{"compound": "reaction Mo(OH)Cl₄* → MoCl₄* + OH* on Mo/Si-terminated tetragonal MoSi₂(110)", "method": "r2SCAN+rVV10//rev-vdW-DF2", "remark": "this method puts whole depositions too far uphill", "ΔE of reaction with adsorbates at infinite separation [eV]": -0.44}
{"compound": "hydroxylated hexagonal La2O3(0001), with 10.0 OH per nm²", "system": "loss peak (mostly the O-H stretch of hydrogen-bonded OH bonded to two La) in the infrared difference spectrum (after less before, reacting groups only, field normal to the surface, 20 cm-1 line width) of the step O-H* + MoO2Cl2 → O-MoO2Cl* + HCl, 1.2 nm² cell", "method": "r2SCAN+rVV10", "remark": "not checked against measurements; one of several forms of this termination; the product may have lower forms", "integrated IR intensity of a single line as high as the loss peak, per cell [km/mol]": 5.1}